DFT results

## adsorbate-free Rh (111) facet, S atom (bonded to H and C, and to 2 Rh of the surface) of intact adsorbed MeSH, surface concentration Γ = 1.01 nm⁻²
r2SCAN on r2SCAN+rVV10 geometries results
remark: at best metastable, as a reacted form is lower
atoms-in-molecules (AIM) charge on S in the ground state: 0.07 e
Bader charge on core-ionised S, counting the hole's positive charge: -0.17 e
Bader electron gain ΔN of the adsorbate in response to core ionization (overestimates the transferred charge): 0.84